| Crystal | Symmetry | Method | Bare plasma frequency ω_pl [eV] | rms band velocity at the Fermi level [×10⁵ m/s] | Interconnect figure of merit ρλ [×10⁻¹⁶ Ω m²] | Smallest intraband plasma frequency [eV] | Maximum plasma frequency [eV] | Best-axis ρλ [×10⁻¹⁶ Ω m²] |
|---|---|---|---|---|---|---|---|---|
| trigonal FeCo5 | P-3m1, #164 | r²SCAN | 7.33 | 5.58 | 6.89 | 7.24 | 7.50 | 6.26 |
| Sr2MgPd4Ge3 | P-4m2 | r²SCAN | 4.49 | 5.46 | 14.0 | 3.64 | 4.86 | 11.6 |
| orthorhombic Ag3BSe4 | Pmn21, #31 | r²SCAN | 2.63 | 2.85 | 21.1 | 2.04 | 3.46 | 12.6 |
| orthorhombic ordered Ta0.5Nb1.5Ga | Cmmm, #65 | r²SCAN | 3.72 | 4.19 | 15.8 | 3.35 | 4.16 | 13.3 |
| tetragonal Nb5Cu | P4/mmm, #123 | r²SCAN | 5.88 | 4.76 | 7.28 | 4.63 | 6.42 | 6.02 |
| hexagonal Sc3Cu4Si2 | P-62m, #189 | r²SCAN | 4.03 | 4.53 | 14.2 | 3.42 | 5.04 | 8.75 |
| orthorhombic La2Ir | Pnma, #62 | r²SCAN | 2.84 | 3.22 | 21.2 | 2.49 | 3.41 | 14.5 |
| Sc3GaN | Cmcm | r²SCAN | 2.47 | 2.91 | 31.2 | 0.71 | 4.08 | 13.1 |
| monoclinic Co2Rh4Pt3 | C2/m, #12 | r²SCAN | 4.70 | 3.43 | 8.70 | 4.05 | 5.16 | 7.48 |
| tetragonal CaOs2P2 | I4/mmm, #139 | r²SCAN | 4.07 | 6.30 | 19.0 | 3.77 | 4.60 | 14.5 |
| BaZnIn2Sn | Imm2 | r²SCAN | 3.76 | 7.58 | 28.6 | 2.34 | 4.54 | 20.5 |
| monoclinic CrNb4C2S4 | P2/m, #10 | r²SCAN | 2.84 | 3.51 | 22.9 | 2.13 | 3.23 | 18.7 |
| hexagonal Ti3Cu4Si2 | P-62m, #189 | r²SCAN | 1.97 | 2.03 | 27.7 | 1.93 | 2.06 | 26.5 |
| hexagonal TiMnGe | P-62m, #189 | r²SCAN | 2.18 | 2.80 | 32.0 | 1.54 | 3.10 | 17.6 |
| tetragonal Cu5Zn2Ge | I4/mmm, #139 | r²SCAN | 7.78 | 10.8 | 9.11 | 7.72 | 7.81 | 9.02 |
| Mn3Ni12Si | P4/mmm | r²SCAN | 4.30 | 3.80 | 12.1 | 3.99 | 4.44 | 10.8 |
| orthorhombic Ca3Rh2Ge7 | Cmmm, #65 | r²SCAN | 4.32 | 5.99 | 16.7 | 2.45 | 5.01 | 12.1 |
| Y2SiB3 | Fmmm | r²SCAN | 4.55 | 6.71 | 16.4 | 4.11 | 4.81 | 14.7 |
| tetragonal YRu2Al2B | P4/mmm, #123 | r²SCAN | 3.86 | 4.69 | 16.5 | 3.66 | 4.22 | 15.2 |
| AcOsAl4Si2 | P4/mmm | r²SCAN | 3.51 | 5.18 | 22.2 | 2.80 | 3.82 | 19.0 |
| InSn2Bi | R3m | r²SCAN+rVV10 | 7.10 | 11.3 | 11.9 | 5.75 | 9.23 | 7.48 |
| monoclinic Ta2PdSe4S2 | C2/m, #12 | r²SCAN+rVV10 | 1.91 | 4.21 | 61.8 | 0.38 | 3.12 | 24.5 |
| monoclinic Cu2Au4Zn5 | P2/m, #10 | r²SCAN | 6.70 | 9.81 | 11.4 | 6.02 | 7.23 | 9.11 |
| Ba8Pt3Ag2 | C2/m | r²SCAN | 1.72 | 3.04 | 53.8 | 1.59 | 1.81 | 50.2 |
| Ba2Pt7Al12 | P-6 | r²SCAN | 3.40 | 4.61 | 22.1 | 1.97 | 5.18 | 10.9 |
| hexagonal SrAg2Al | P63/mmc, #194 | r²SCAN | 6.01 | 8.80 | 12.8 | 3.12 | 7.02 | 9.76 |
| tetragonal Sr2Pt4Si3Sb | P-4m2, #115 | r²SCAN | 4.64 | 6.23 | 14.8 | 2.41 | 5.42 | 10.7 |
| tetragonal La2HfRh3As4 | P-4m2, #115 | r²SCAN | 2.70 | 4.35 | 37.1 | 0.77 | 3.26 | 26.2 |
| orthorhombic Fe3Ni2 | Pmna, #53 | r²SCAN | 6.21 | 5.20 | 8.46 | 5.70 | 7.00 | 5.79 |
| tetragonal Mn7SnN2 | P4/mmm, #123 | r²SCAN | 3.30 | 3.47 | 16.7 | 3.24 | 3.33 | 15.6 |
| orthorhombic Zr4V3Mn5 | Amm2, #38 | r²SCAN | 2.00 | 1.91 | 26.2 | 1.76 | 2.34 | 20.4 |
| hexagonal La5Sn3Br | P63/mcm, #193 | r²SCAN | 1.43 | 2.42 | 62.0 | 1.11 | 1.93 | 35.2 |